Q: What does r²SCAN give for CuAlGe2S6 (C2/c)?
A: The S 3p orbital occupancy per atom is 4.6 and the VBM-referenced center of mass of the occupied S 3p partial DOS is -3.12 eV.

Task: estimate the r²SCAN+U+rVV10 result for Ni(HSeO3)2·4H2O (C2/c).
Answer: distance to the convex hull 2 meV per atom and calculated density 2.76 g/cm3

Task: estimate the r²SCAN result for LaRhCuSi2 (I-4m2).
Answer: real relative permittivity (n² − k²) at 633 nm 0.00 and absorptive part ε2 of the complex permittivity for 633 nm light 9.1

Q: What does r²SCAN give for Gd4MgIr (F-43m)?
A: The bulk modulus B0 is 56 GPa.

Q: What does r²SCAN shifted to the HSE06 gap give for NaYSiS4 (P21)?
A: The direct absorption edge (α = 1 μm⁻¹) is 4.06 eV, the calculated optical absorption onset relative to Eg is 0.30 eV, the direct absorption edge (α = 10 μm⁻¹) is 4.47 eV, the direct absorption coefficient at 589 nm is 0.00 per μm and the ideal solar cell efficiency for a 0.5 μm thick absorber with direct absorption only is 0.1 %.

Q: What does r²SCAN give for LaCu5Al7 (Imm2)?
A: The stiffness coefficient c11 is 202 GPa, the stiffness coefficient c12 is 66.9 GPa, the stiffness coefficient c13 is 55.2 GPa, the stiffness coefficient c22 is 226 GPa, the stiffness coefficient c23 is 47.6 GPa and the stiffness coefficient c33 is 245 GPa.

Task: estimate the r²SCAN result for SrCaSn6 (P4/mmm).
Answer: principal component of the electric field gradient at the strontium site 0.61 ×10²¹ V/m², asymmetry parameter of the electric field gradient at Sr 0.00, absolute value of eQV_zz/h at the strontium nucleus 4.49 MHz, frequency of the uppermost Sr NQR line 0.749 MHz, principal component of the electric field gradient at the calcium site -0.29 ×10²¹ V/m² and asymmetry parameter of the electric field gradient at Ca 0.00

Q: What does r²SCAN+U give for Mg2TiO2(BO3) (Pbam)?
A: The ΔE to next VB (same spin) is 0.00 eV.

Task: estimate the r²SCAN result for LaMgAgGa (F-43m).
Answer: La 5d orbital occupancy per atom 2.7, mean energy of the filled lanthanum 5d states measured from the Fermi level -2.27 eV, La 4f orbital occupancy per atom 0.2, mean energy of the filled lanthanum 4f states measured from the Fermi level -1.74 eV, Ag 4d orbital occupancy per atom 9.8 and mean energy of the filled silver 4d states measured from the Fermi level -5.14 eV

Q: What does r²SCAN give for La6Al2N (Fm-3m)?
A: The mean La Bader volume is 27.7 Å³, the mean Al Bader volume is 39.3 Å³ and the mean N Bader volume is 13.1 Å³.

Task: estimate the r²SCAN shifted to the HSE06 gap result for Na2Cu(SO4)2·2H2O (P21/c).
Answer: principal refractive index at 589 nm (24° from a) 1.55, index of refraction for b-polarized light (589 nm) 1.58 and n(589 nm) at 43° from c 1.62
In experiments on it, the refractive index is 1.578 (kroehnkite, at 589 nm, biaxial crystal).

Q: What does r²SCAN give for Fe3Ga2Si3 (P-1)?
A: The calculated derivative of the smallest direct gap with respect to ln V is -0.89 eV and the bulk modulus B is 154 GPa.

Task: estimate the r²SCAN result for Sr2Rh12P7 (P-3).
Answer: real relative permittivity (n² − k²) at 633 nm 2.5 and absorptive part ε2 of the complex permittivity for 633 nm light 23

Task: estimate the r²SCAN+U result for CaLaV2O6 (Pm).
Answer: dE_g/dP -13.0 meV/GPa, calculated V(dE_g/dV) 2.42 eV, calculated derivative of the smallest direct gap with respect to ln V 1.59 eV, log-log slope of magnetic moment versus volume 0.36 and bulk modulus B 186 GPa

Q: What does r²SCAN+rVV10 give for MgSb (Pbca)?
A: The mean Mg Bader volume is 8.2 Å³ and the mean Sb Bader volume is 48.3 Å³.

Q: What does r²SCAN give for Ca7Si3N2 (P2/m)?
A: The plasma frequency is 2.06 eV, the root mean square (RMS) electron velocity on the Fermi surface is 4.45 ×10⁵ m/s, the ρ0λ product is 58.6 ×10⁻¹⁶ Ω m², the minimum unscreened plasma frequency is 0.72 eV, the maximum plasma energy ħω_p is 2.84 eV and the ρλ product along the best axis is 34.7 ×10⁻¹⁶ Ω m².

Q: What does r²SCAN give for Pd4In3Al (P4/mmm)?
A: The color coordinate L* is 73, the CIE a* is 4, the colour coordinate b* is 4 and the colour coordinate C* (CIELAB) is 6.

Q: What does r²SCAN give for AlNbO4 (I41md)?
A: The calculated smallest valence-to-conduction band separation at the same k-point is 2.60 eV.

Task: estimate the r²SCAN result for Rb3Li2GaF9 (P-3m1).
Answer: mean Rb Bader volume 21.4 Å³, mean Li Bader volume 3.2 Å³, mean Ga Bader volume 6.5 Å³ and mean F Bader volume 14.0 Å³

Q: What does r²SCAN give for Ag6InAl (P4/mmm)?
A: The stiffness coefficient c11 is 114 GPa, the stiffness coefficient c12 is 87.4 GPa, the stiffness coefficient c13 is 96.7 GPa, the stiffness coefficient c33 is 109 GPa, the stiffness coefficient c44 is 50.1 GPa and the stiffness coefficient c66 is 40.6 GPa.

Q: What does r²SCAN give for Cu2MgSe2 (R-3m)?
A: The dE_g/dP is 61.0 meV/GPa, the calculated V(dE_g/dV) is -4.57 eV, the calculated derivative of the smallest direct gap with respect to ln V is -4.25 eV and the bulk modulus B is 74.9 GPa.

Task: estimate the r²SCAN result for Sc2NiSe (Cmcm).
Answer: Fermi-level DOS projected onto Sc 3d orbitals (per eV per Sc atom) 1.00, Fermi-level DOS projected onto Ni 3d orbitals (per eV per Ni atom) 0.42 and Fermi-level DOS projected onto Se 4p orbitals (per eV per Se atom) 0.082

Q: What does r²SCAN+rVV10 give for YGaPo2 (R-3m)?
A: The m*_DOS (electrons) is 1.5 m_e, the conduction-band effective DOS at 300 K is 4.5e+19 cm⁻³, the energy of the next conduction band above the lowest one is 0.86 eV, the mh* is 0.15 m_e, the mdh* is 0.14 m_e and the Nv at 300 K is 1.4e+18 cm⁻³.

Q: What does r²SCAN give for YNi2Al (Pmmn)?
A: The imaginary dielectric function ε2 (interband only) at 3 eV is 9.6 and the imaginary dielectric function ε2 (interband only) at 5 eV is 5.5.